{"formula": "amorphous In-Ga-Zn-O (In:Ga:Zn = 1:3:6)", "case": "H atom (neighbours Ga at 1.67 Å (which has 3 O), Zn at 1.77 Å (3 O); nearest O at 2.66 and 2.71 Å) at an O vacancy holding one H (charge -1; as H on metal; the missing O was bonded to 1 In, 1 Ga and 2 Zn; nearest metals Ga at 1.9 Å, Zn at 2.0 Å, Zn at 2.3 Å, In at 2.9 Å and Zn at 3.5 Å)", "xc": "HSE06 on r²SCAN geometries", "remark": "such values missed their lab check, which had only other elements; a learned potential made the glass; it may ionize in a larger cell; metals trap two of the electrons, and in HSE06 such forms are almost never as stable as charge +1", "²H quadrupole coupling constant C_Q [MHz]": 0.057, "asymmetry ηQ of the quadrupole coupling tensor": 0.58}